DFT results

When HfTi₂N₂ [Immm, no. 71] is calculated with r2SCAN+rVV10, the bulk modulus K is 217 GPa.
We ran HSE on Li₂TiCl₆ [P-31m, no. 162] and found that its calculated band gap is 3.42 eV.
We ran r²SCAN on rhombohedral Al4C3 [R-3m] and found that its e-ph coupling parameter for 0.05 doped holes per atom using the r²SCAN functional is 0.223, its Allen–Dynes log-average phonon frequency (0.05 holes/atom, r2SCAN) is 34.9 meV, its r2SCAN superconducting transition temperature from anisotropic theory with 0.05 holes per atom is 0.0 K and its superconducting critical temperature Tc at a hole concentration of 0.05 per atom in r2SCAN is 0.0 K.
We ran Meep, on r2SCAN on Ca₇Sn₃N₂ [Cmmm, no. 65] and found that its contrast for dense lines and spaces on the mask is 94.3 % and its mask-induced best-focus difference between two pitches is 14.6 nm.
When LiAl(CN2)2 [Pbcn] is calculated with r²SCAN, the elastic shear modulus is 48 GPa and the Young modulus is 125 GPa.
When sodium vanadium jarosite (NaV₃(SO₄)₂(OH)₆) is calculated with r2SCAN+U with the gap of HSE06, with independent particles, the extinction coefficient κ of the film at a wavelength of 193 nm is 0.20 and the Re(ñ) of the film at 193 nm is 1.78.
When eta-carbide-type Zr₃Zn₃O is calculated with r²SCAN, the ρ_calc is 7.32 g/cm3, the E_hull (compound itself excluded from the hull) is 14 meV/atom, the cohesion energy is 4.55 eV per atom and the D(EF) is 0.60 per eV per atom.
We ran optB86b-vdW on PbBrCl [Pnma, no. 62] and found that its ΔEf is -1.16 eV per atom.
When GeMoO4 [C2/m] is calculated with HSE, the ΔEf is -1.79 eV per atom.
When MnNbCl₆ [P-31c, no. 163] is calculated with r2SCAN+U, the ΔEf is -1.54 eV per atom.
We ran anisotropic Eliashberg theory in r2SCAN on CaYCu₃ [Cmcm, no. 63] and found that its anisotropic Eliashberg Tc (r2SCAN, with any spin-orbit correction) is 1.1 K.
When MgPo [F-43m, no. 216] is calculated with DD-r2SCANH with spin-orbit coupling, the calculated band gap is 1.71 eV.
When SiBr2Cl [C2/m] is calculated with r2SCAN's bands fitted to HSE06's (with spin-orbit coupling), the band-gap energy of the bands employed, from HSE06 with spin-orbit coupling (SOC) is 5.48 eV.
When NiZnSn [F-43m, no. 216] is calculated with r2SCAN+rVV10, from the Fermi surface, the average plasma frequency is 8.10 eV.
We ran r2SCANh on TlBiO₃ [R3c, no. 161] and found that its volume per atom is 15.5 Å^3/atom.
We ran r²SCAN on a (0001)-oriented V₄AlC₃ MAX phase surface and found that its surface energy γ is 2.43 J/m2.
We ran r²SCAN on MgNiF₆ [R-3, no. 148] and found that its volume per atom is 11.0 Å^3/atom.
We ran r²SCAN on ScSnH [Pnma, no. 62] and found that its elastic shear modulus is 28 GPa and its Young modulus is 73 GPa.
When a (11-21)-oriented ThMnCo₄ surface [P-6m2, no. 187] is calculated with r²SCAN, the work function φ is 3.76 eV.
When Ca₂Zn₅Ge [Cmcm, no. 63] is calculated with r²SCAN, the r2SCAN plasma frequency is 3.80 eV, the r2SCAN square-wire resistivity ρ (w = 8 nm, T = 300 K) is 51.1 uOhm cm, the r2SCAN electron-phonon resistivity at 77 K in the Ziman approximation is 8.70 uOhm cm, the Drude relaxation time at room temperature (r2SCAN) is 7.2 fs, the phonon-limited (1/ρ)(dρ/dT) at room temperature from r2SCAN is 0.352 % per K and the ratio of the resistivity along the least conductive direction to that along the most conductive is 1.83.
When sulvanite Cu₃NbTe₄ is calculated with phonons at Γ and the response to a field (r2SCAN), the static dielectric constant used in AMSET is 9.3 and the effective polar-optical-phonon (POP) energy is 17 meV.
When Zr3In2Al [P4/mmm] is calculated with r²SCAN, the ρ_calc is 6.98 g/cm3, the E_hull (compound itself excluded from the hull) is 18 meV/atom, the cohesion energy is 4.70 eV per atom and the D(EF) is 0.61 per eV per atom.
When beta-CoAl is calculated with Meep, on r2SCAN, the contrast for dense lines and spaces on the mask is 98.0 % and the mask-induced best-focus difference between two pitches is 6.1 nm.
When Pd3Sn2Sb [Cmcm] is calculated with r²SCAN, the ΔEf is -0.48 eV per atom.
We ran r2SCAN, from the Fermi surface on ScAg2Al [Fm-3m] and found that its average plasma frequency is 4.90 eV.
We ran r²SCAN on K3HgO [P21/m] and found that its bulk modulus K is 15 GPa.
We ran r2SCAN+rVV10 on SrCdSnSe4 [Ama2] and found that its ΔEf is -1.08 eV per atom.
We ran HSE on Lu₃Au₃Sb₄ [I-43d, no. 220] and found that its total magnetic moment per atom is 0.00 μB/atom.
We ran r2SCAN+rVV10 on Y₂Te [I4/mmm, no. 139] and found that its calculated band gap is 0.00 eV.
We ran r2SCAN's bands fitted to HSE06's (with spin-orbit coupling) on Li₂ZnGeTe₄ [I-4, no. 82] and found that its band-gap energy of the bands employed, from HSE06 with spin-orbit coupling (SOC) is 1.44 eV.
We ran r2SCAN+rVV10 on HfNi₂Al₅ [I4/mmm, no. 139] and found that its calculated band gap is 0.00 eV.
We ran r²SCAN on Sc₃NbP₂ [Pmc2₁, no. 26] and found that its volume per atom is 17.8 Å^3/atom.